| Formula | Space group | Method | Result | expt. |
|---|---|---|---|---|
| Pd5In | P-62m | DFT-r2SCAN | incompressibility 169 GPa | - |
| Rb3CrCl7 | P4/mbm, no. 127 | r2SCAN+U+rVV10 | per-atom electron population of the occupied Rb(4p) states 6.0; Rb 4p-band center vs. EF (occupied states) -8.59 eV; per-atom electron population of the occupied Cr(3d) states 4.5; Cr 3d-band center vs. EF (occupied states) -2.37 eV; per-atom electron population of the occupied Cl(3p) states 5.5; Cl 3p-band center vs. EF (occupied states) -1.43 eV | - |
| C13H15N3O2 | P-1, no. 2 | r2SCAN+rVV10 | B/G 2.34; longitudinal wave velocity 4.08 km/s; transverse speed of sound 2.13 km/s; mean sound velocity vm 2.38 km/s; T_Debye 346 K; minimum lattice thermal conductivity 1.1 W/(m·K) | - |
| LaIrPN | P4/nmm, no. 129 | DFT-r2SCAN | avg. Bader vol. (La) 19.9 Å³; avg. Bader vol. (Ir) 17.5 Å³; avg. Bader vol. (P) 10.6 Å³; avg. Bader vol. (N) 15.5 Å³ | - |
| Ru2Rh3Pt2 | C2/m, no. 12 | DFT-r2SCAN | elastic modulus c11 504 GPa; elastic modulus c12 214 GPa; elastic modulus c13 167 GPa; elastic modulus c22 469 GPa; elastic modulus c23 210 GPa; elastic modulus c33 505 GPa | - |
| sanguite (KCuCl3) | P21/c | r2SCAN+rVV10 | hole effective mass at 6° from the normal to the ab plane 4.7 m0; mh* along b 23 m0 | - |
| C10H9ClN4OS | P-1, no. 2 | r2SCAN+rVV10 shifted to the HSE06 gap | absorption threshold for vertical transitions at α = 1 μm⁻¹ 3.76 eV; theoretical energy difference ΔE (absorption onset minus band gap) 0.02 eV; absorption threshold for vertical transitions at α = 10 μm⁻¹ 3.94 eV; direct absorption coefficient at 589 nm 0.00 per μm; ideal solar cell efficiency for a 0.5 μm thick absorber with direct absorption only 0.4 % | - |
| In12Sn2Bi7 | P-6 | r2SCAN+rVV10 | In 5s PDOS at EF (states/eV/In atom) 0.10; In 5p PDOS at EF (states/eV/In atom) 0.30; Sn 5s PDOS at EF (states/eV/Sn atom) 0.10; Sn 5p PDOS at EF (states/eV/Sn atom) 0.30; Bi 6s PDOS at EF (states/eV/Bi atom) 0.034; Bi 6p PDOS at EF (states/eV/Bi atom) 0.47 | - |
| La2Ag3Sn2 | C2/m, no. 12 | DFT-r2SCAN | avg. Bader vol. (La) 24.4 Å³; avg. Bader vol. (Ag) 23.2 Å³; avg. Bader vol. (Sn) 29.7 Å³ | - |
| Au5Sn | R32, no. 155 | DFT-r2SCAN | enthalpy of formation -0.01 eV atom⁻¹ | formation enthalpy = -34.8 kJ/mol (ζ′, hcp) |
| TiAu6Al2 | Fmmm, no. 69 | DFT-r2SCAN | ħω_p (intraband, unscreened) 4.29 eV; smallest principal Drude plasma energy ħω_p 3.34 eV; solar absorptance at zero transmittance 44 %; visible light transmittance of a 10 nm film 18 %; hyperbolic bandwidth 0.00 eV; mean imaginary part of the interband dielectric function from 800 to 2500 nm 26 | - |
| LaYAu3 | Cmcm, no. 63 | DFT-r2SCAN | shortest Au–Au distance 2.75 Å; Y–Au nearest-neighbor distance 2.99 Å; La–Au nearest-neighbor distance 3.22 Å | - |
| SrPdAl | P4/nmm, no. 129 | DFT-r2SCAN | Sr 4d PDOS at EF (states/eV/Sr atom) 0.64; Pd 4d PDOS at EF (states/eV/Pd atom) 0.20; Al 3p PDOS at EF (states/eV/Al atom) 0.62 | - |
| Y3Ni4In7 | C2/m | DFT-r2SCAN | CIELAB lightness 77; CIELAB red-green coordinate a* 5; b* coordinate in CIELAB colour space 6; colour coordinate C* (CIELAB) 8 | - |
| CaCr(PO4)2 | C2/m, no. 12 | r2SCAN+U | magnitude of the Cr quadrupole coupling constant 26.2 MHz; highest pure quadrupole resonance frequency of chromium 13.6 MHz; principal component of the electric field gradient at the phosphorus site -3.02 ×10²¹ V/m²; electric field gradient asymmetry η at the phosphorus nucleus 0.60 | - |
| Pd3PtAl4 | R3, no. 146 | DFT-r2SCAN | interband ε2 at 3 eV 16; interband ε2 at 5 eV 6.8 | - |